First-principles data

We ran HSE06 ΔSCF on r2SCAN+rVV10 geometries on an N atom (in BCl2H5HfN3; bonded to 2 H and Hf) of the adsorbed product of the step Hf-N-H* + BCl3 → Hf-N-BCl2* + HCl (earlier: HfCl4 binds at N-H and loses Cl as HCl, then NH3 replaces the grafted group's Cl with NH2, releasing HCl (three times)) on β-Si₃N₄(0001) surface with 6.0 NH₂ and 6.0 NH groups per nm² (surface coverage 0.67 nm⁻²) (remark: its lab check passed, but had no case like this; the product may have lower forms) and found that its N 1s core-level binding energy (CLBE, from the surface's pre-adsorption vacuum level, aligned to one measured peak) is 400.83 eV and its N 1s relative binding energy (substrate line set to zero) is 0.39 eV.